First-principles data

crystal, space group, case, method, remark, result
intermetallic IrNi2CuAl4, "Pmm2, #25", -, optB88-vdW, -, electronic DOS in a window of about ±0.4 eV centered on the Fermi energy 0.320 states/eV per atom
intermetallic PdNi, "C2/m, #12", -, WC, -, total magnetic moment per atom 0.54 Bohr magnetons per atom
niobium molybdenum aluminum carbide (NbMoAlC), "P63mc, #186", "chromium replacing molybdenum, 1 out of 8", mBEEF, -, electronic DOS in a window of about ±0.4 eV centered on the Fermi energy 0.460 states/eV per atom
intermetallic Ti3Ga(111) slab, "Pm-3m, #221", 6.9-Å-thick slab, LDA, -, calculated band gap 0.00 eV
intermetallic MgLa2Co2(010) slab, "Immm, #71", 11.4-Å-thick slab, r2SCAN, -, electronic DOS in a window of about ±0.2 eV centered on the Fermi energy 0.802 states/eV per atom
YPd3Au4, Immm, "(100) surface, 9.9 Å film", TM, doubtful: it includes the strain energy of another functional's geometry, E_surf 1.67 J m-2
scandium indium aluminum nitride (ScInAlN3), "P2/m, #10", "neutral nitrogen-site vacancy (next to 1 Al, 3 In and 2 Sc), 48-atom supercell, referenced to the pure elements", r²SCAN+D3(BJ), -, E_form 3.11 eV
indium gallium aluminum antimonide (InGa2Al3Sb6), "Pm, #6", "lead replacing gallium (site 1 of 2), 1 out of 8", MACE-MPA-0+D3(BJ) (machine-learned potential), -, ΔE_sub 0.86 eV
intermetallic RhPdCuIn, "F-43m, #216", "neutral rhodium-on-copper antisite defect, 32-atom supercell", HSE06, -, electronic DOS in a window of about ±0.4 eV centered on the Fermi energy 0.278 states/eV per atom
wolframite-type magnesium tungstate, -, "lutetium replacing tungsten, 1 out of 8", LDA, doubtful: it includes the strain energy of another functional's geometry, ΔE_sub 4.80 eV
intermetallic La2RhSn4(110) slab, "Amm2, #38", 4.8-Å-thick slab, PBEsol, -, E_surf 0.98 J m-2
ordered Hf0.5Ti0.5As0.5P0.5, "P63mc, #186", "neutral arsenic-site vacancy, 32-atom supercell, referenced to the pure elements", HSE06, doubtful: it includes the strain energy of another functional's geometry, E_form 3.77 eV
hafnium selenide (Hf2Se3), "P21/m, #11", -, HSE06, doubtful: it includes the strain energy of another functional's geometry, formation enthalpy -1.40 eV/atom
BiSbOS2, "Cmme, #67", "arsenic replacing sulfur (4-fold site), 1 out of 12", MACE-MPA-0+D3(BJ) (machine-learned potential), -, ΔE_sub 1.03 eV
ordered Rb0.5K0.5SnBi, "P3m1, #156", "neutral bismuth-site vacancy (site 1 of 2), 24-atom supercell", HSE06, -, calculated energy gap between occupied and unoccupied states 0.000 eV; largest on-site spin moment 0.079 μ_B
Hf3Zr2MnGaSb2, Amm2, -, PET-OMat-S (machine-learned potential), -, K_0 103 GPa
ordered TiSi1.25Ge0.75, "Cm, #8", -, SG4, "doubtful: the average over energy may be far from the value at the Fermi level itself, and can even change the other way", electronic DOS in a window of about ±0.4 eV centered on the Fermi energy 0.306 states/eV per atom
InAl3As2Sb2, P3m1, "(11-20) surface, 8.5 Å film", optB88-vdW, -, electron affinity 3.95 eV
A15 Nb3Si, -, "vanadium replacing niobium, 1 out of 24", LDA, doubtful: it includes the strain energy of another functional's geometry, ΔE_sub 0.12 eV
barium rhodium antimonide (Ba6RhSb2), "P31m, #157", "neutral nitrogen in an interstitial position, 27-atom supercell, referenced to the pure elements", PBEsol, -, E_form -1.41 eV
AuAg5Te8, I-4, "neutral Ag interstitial, 28-atom cell", r2SCAN, -, calculated energy gap between occupied and unoccupied states 0.000 eV
AlCuSSe, "Ama2, #40", -, HSE06, -, density 4.124 g/cm^3; average nearest-neighbor distance 2.309 Å; unit-cell edge length a 7.745 Å; unit-cell parameter b 7.736 Å; unit-cell parameter c 10.84 Å; average distance d_avg from Se to the 4 nearest atoms 2.430 Å
ordered Hf1.5Ti1.5Al, "Pmm2, #25", -, PBEsol+DMFT, -, calculated band gap 0.00 eV
Nb4Ta3CN6, "I4mm, #107", -, PBEsol, -, K_0 336 GPa
zirconium niobium molybdenum sulfide (ZrNb2MoS8), "P3m1, #156", "chromium replacing niobium (site 1 of 2), 1 out of 6", rVV10, -, ΔE_sub 1.46 eV
manganese tin sulfide (Mn2SnS6), "C2/m, #12", -, r²SCAN+rVV10, -, "unit-cell edge length a 13.09 Å; unit-cell parameter b 3.482 Å; unit-cell parameter c 8.170 Å; density 3.894 g/cm^3; average nearest-neighbor distance 2.369 Å; ∠(a, c) of the conventional cell 105.4 °"
ordered CaCu2Si0.5Ge0.5(10-10) slab, "P-3m1, #164", 3.5-Å-thick slab, HSE06, doubtful: it includes the strain energy of another functional's geometry, E_surf 1.22 J m-2
Ruddlesden-Popper Fe2Sr3O6(101) slab, -, 3.7-Å-thick slab, r²SCAN+rVV10, not the ground state, E_surf 0.99 J m-2
ordered Zn2Sn0.5Ge0.5O4, "I-4m2, #119", "aluminum replacing zinc, 1 out of 8", PBEsol, -, unit-cell edge length a 6.015 Å; unit-cell parameter c 8.489 Å; mean dopant–neighbour distance over the 6 closest atoms 1.947 Å; ΔV/V (per-atom volumes) -0.211 %
rubidium scandium oxide (RbScO2), -, "(110) slab, thickness ≈ 10 Å, indices referred to the ordered cell, K substituted for the outermost Rb", HISS, -, electron affinity 1.22 eV
Hf5In, P4/mmm, "(110) surface, 4.4 Å film", PBEsol, -, electron work function 4.14 eV
B2 zirconium cobalt(110) slab, -, 11.1-Å-thick slab, SevenNet-l3i5 (machine-learned potential), not the ground state, E_surf 1.26 J m-2